Computed values

crystal & symmetry & method & remark & energy of mixing ΔE$_{mix}$ (reference states: AlP and BP, both in space group F$\bar{4}$3m) [meV per atom] \\
\hline
cubic AlB$_{3}$P$_{4}$ & No. 215 & r2SCAN meta-GGA & doubtful: it includes the strain energy of another functional's geometry & 270.4 \\
cubic Al$_{3}$BP$_{4}$ & No. 215 & DFT (PBE) & - & 161.3 \\